When an ultrathin sheet of GaInSe2 (No. 186) (2 layers) is calculated with LDA, the me* is 0.13 m_e.